Computed values

ordered Mg0.5Cd0.25Zn0.25S (P3m1), ordering with P3m1 symmetry, 30% of pairs unlike; PBEsol+D3(BJ) (remark: doubtful: it includes the strain energy of another functional's geometry); relative energy taking the P3m1 atomic ordering with 20% unlike-species pairs as zero 1.229 meV atom⁻¹
WTiSi2C4 (P3m1), P3m1 order with 40% unlike pairs; GGA-PBEsol; relative energy taking the P3m1 atomic ordering with 20% unlike-species pairs as zero 59.24 meV atom⁻¹
ordered In0.25Ga0.375Al0.375As (P3m1), ordering with P3m1 symmetry, 40% of pairs unlike; GFN1-xTB (tight binding); relative energy taking the P3m1 atomic ordering with 20% unlike-species pairs as zero -3.915 meV atom⁻¹